Simulation summary

Crystal & Case & Method & Hf–Si separation [Å] & Central atom–ligand distance d(Hf–N) [Å] & ∠N–Hf–N [degrees] & N–Hf–Si valence angle [degrees] \\
\hline
gaseous Hf(SiH3)(NMe2)3 & name: tris(dimethylamido)(silyl)hafnium & ωB97X-D3(BJ) & 2.737 & 2.024 & 113 & 106 \\